Simulation summary

| formula | space group | case | theory | remark | result | experiment |
|---|---|---|---|---|---|---|
| La3RhSe2 | Immm | - | r2SCAN | - | compression modulus 66 GPa | - |
| Nb5Se4 | No. 87 | - | r²SCAN+rVV10 | - | volume 18.7 Å³ per atom | - |
| Ba3Ti3O8 | C2/m | - | Meep, on r²SCAN | - | extinction ratio of the wire-grid polariser at a wavelength of 193 nm 19.2 dB; TM transmittance of the wire-grid polarizer at 193 nm 36 % | - |
| half-Heusler TiPdSn | - | - | r2SCAN | - | mass per unit volume 7.72 g/cm^3; energy above the lowest-energy combination of other phases -104 meV/atom; crystal binding energy relative to isolated atoms 4.65 eV atom⁻¹ | - |
| Sb2O(SO4)(TeO3) | P-1 | - | r2SCAN | - | rigidity modulus 19 GPa; elastic modulus (E) 48 GPa | - |
| ScVP | No. 62 | (210) slab | r2SCAN | - | WF 3.77 eV | - |
| PbPr2S4 | No. 122 | (100) slab | r²SCAN+rVV10 | may be polar | surface energy γ 0.94 J/m2 | - |
| CaMgPt | No. 62 | - | r2SCAN | - | compression modulus 68 GPa | - |
| Mg2CdTe3 | Cc | - | r²SCAN+rVV10 | - | compression modulus 40 GPa | - |
| NaTi2O4 | Pnma | (100) surface | r2SCAN | - | surface energy γ 0.88 J/m2 | - |
| Pt | Fm-3m | - | anisotropic Eliashberg theory in r²SCAN | - | Tc within anisotropic Migdal-Eliashberg theory at the r2SCAN level 2.1 K | superconducting temperature 0.0019 K (only powdered Pt superconducts) |
| Ba2ZnSi2O7 | No. 15 | - | strained cells' stresses (r²SCAN) | - | longitudinal modulus used as AMSET input 133 GPa | - |